First-principles data

Compound; Symmetry; System; Functional; Result
Mg3Pt2Hg; P4/mmm; -; r²SCAN; "absorption of a small sphere in water (400 to 700 nm) 18 μm²/μm³; absorption of a small sphere in water (700 to 1350 nm) 2.7 μm²/μm³"
SrCaAl2; Amm2; -; r²SCAN; "field gradient Vzz (Sr) -1.49 ×10²¹ V/m²; field gradient's asymmetry (Sr) 0.44; quadrupole coupling size (Sr) 11.0 MHz; highest NQR line (Sr) 1.80 MHz; field gradient Vzz (Ca) -0.07 ×10²¹ V/m²; field gradient's asymmetry (Ca) 0.72"
Tl3AcNp2Te6; C2/m; -; r2SCAN+rVV10; "mean Bader basin volume (Tl) 32.9 Å³; mean Bader basin volume (Ac) 27.4 Å³; mean Bader basin volume (Np) 24.3 Å³; mean Bader basin volume (Te) 45.1 Å³"
Ta5Fe4Ru; P4/mmm; -; r2SCAN + spin-orbit coupling; "orbital moments (spins along c, Ru) -0.008 μB; orbital moments (spins along a, Ru) 0.007 μB"
LaAgAl3; I4mm; -; r²SCAN; "reflectance (450 nm) 56 %; reflectance (550 nm) 58 %; reflectance (633 nm) 60 %; reflectance (650 nm) 60 %"
Ag3Zn13; Amm2; -; r²SCAN; "interband ε2 (0.5 eV) 177; interband ε2 (0.75 eV) 87; interband ε2 (1 eV) 51; interband ε2 (1.25 eV) 35; interband ε2 (1.5 eV) 27; interband ε2 (2 eV) 13"
Mn2Ir; Pnma; -; r²SCAN; "mean Bader charge (Mn) 0.67 e; mean Bader charge (Ir) -1.33 e"
TlGd(CO3)2; C2/c; -; HSE; "theoretical least direct gap 5.99 eV; theoretical band gap with spin-orbit coupling 5.58 eV"
Rb2HgPdF6; Fm-3m; -; r²SCAN; "mean Bader basin volume (Rb) 25.8 Å³; mean Bader basin volume (Hg) 17.4 Å³; mean Bader basin volume (Pd) 14.2 Å³; mean Bader basin volume (F) 15.0 Å³"
LaRhIn4; Cmcm; -; r²SCAN; "mean Bader charge (La) 1.41 e; mean Bader charge (Rh) -1.12 e; mean Bader charge (In) -0.07 e"
CaZn11Si; C2/m; -; r²SCAN; "absorption of a small sphere in water (400 to 700 nm) 7.5 μm²/μm³; absorption of a small sphere in water (700 to 1350 nm) 2.3 μm²/μm³"
Rb2MgBrCl3; Immm; -; r2SCAN+rVV10; "electron mass (along b) 0.38 m_e; electron mass (along a) 0.40 m_e; electron mass (along c) 0.44 m_e"
copper (Cu); P6/mmm; -; r²SCAN; "interband ε2 (3 eV) 6.6; interband ε2 (5 eV) 6.4"
KSr3(CO3)4; R32; -; HSE; theoretical gap of one spin 6.30 eV
Li2CuPtO4; P2/m; -; r2SCAN+U; "mean Bader basin volume (Li) 3.1 Å³; mean Bader basin volume (Cu) 9.7 Å³; mean Bader basin volume (Pt) 12.1 Å³; mean Bader basin volume (O) 12.2 Å³"
LaGeS3; Pna2_1; -; r²SCAN; "plasma frequency 1.08 eV; rms Fermi velocity 3.93 ×10⁵ m/s; resistivity times mean free path 189 ×10⁻¹⁶ Ω m²; lowest plasma frequency 0.36 eV; highest plasma frequency 1.76 eV; resistivity times mean free path along best axis 75.6 ×10⁻¹⁶ Ω m²"
C8H7ClO2; P2_1/c; -; r2SCAN+rVV10; volume 10 Å³/atom
Nd4GaSbS9; Aea2; -; r²SCAN; "electrons per atom (filled shells, Sb 5p) 2.4; electrons per atom (filled shells, S 3p) 4.7; band centre from the valence band top (filled shells, S 3p) -1.83 eV"
SrCrCuAs2; I-4m2; -; r²SCAN; states at the Fermi level 0.38 per eV per atom
LaNiIr2Al4; R-3m; -; r²SCAN; "states at the Fermi level per eV per atom of its element (La 5d) 0.76; states at the Fermi level per eV per atom of its element (La 4f) 0.10; states at the Fermi level per eV per atom of its element (Ni 3d) 0.30; states at the Fermi level per eV per atom of its element (Ir 5d) 0.35; states at the Fermi level per eV per atom of its element (Al 3p) 0.23"
Sc2Hf2C3; C2/m; -; r²SCAN; "absorption of a small sphere in water (400 to 700 nm) 17 μm²/μm³; absorption of a small sphere in water (700 to 1350 nm) 7.0 μm²/μm³"
La3MgSn12; P4/mmm; -; r²SCAN; resistivity times mean free path along worst axis 13.8 ×10⁻¹⁶ Ω m²
Ca2GaSbO6; P21/c; -; r²SCAN; "mean Bader charge (Ca) 1.61 e; mean Bader charge (Ga) 2.04 e; mean Bader charge (Sb) 3.05 e; mean Bader charge (O) -1.38 e"
Pu3AsO3; R-3; -; r²SCAN; "nearest neighbours (Pu–O) 2.33 Å; nearest neighbours (Pu–As) 2.99 Å"
SrLaY2Ru; P4/mmm; 99Ru Mössbauer spectrum; r²SCAN; "isomer shift against Ru metal (Ru) 0.41 mm/s; quadrupole coupling (Ru) 0.13 mm/s; field gradient Vzz (Ru) 1.71 ×10²¹ V/m²; field gradient's asymmetry (Ru) 0.00"
Pd4GaSi; Pnma; -; r²SCAN; resistivity times mean free path along worst axis 20.4 ×10⁻¹⁶ Ω m²
Pt2Cu; Cmcm; -; r²SCAN; "mean Bader basin volume (Pt) 16.2 Å³; mean Bader basin volume (Cu) 10.1 Å³"
SrBiVO5; P-1; -; HSE; theoretical band gap 4.0 eV
Ta6NiGa2; P-62m; -; r²SCAN; mean interband ε2 from 800 to 2500 nm 36
Zn3Mn3O8; C2/m; -; r2SCAN+U; "Curie temperature 122 K; mean field temperature 211 K; Curie Weiss temperature 210 K; magnon bandwidth 45 meV; spin wave stiffness 40 meV Å²; exchange stiffness 1.2 pJ/m"
Li3PmSc2S6; C2/m; -; r²SCAN; "hole mass (normal to the ab plane) 0.46 m_e; hole mass (along b) 2.0 m_e; hole mass (along a) 2.0 m_e"
Zn3MoN4; Pmn21; -; r²SCAN; bulk modulus 160 GPa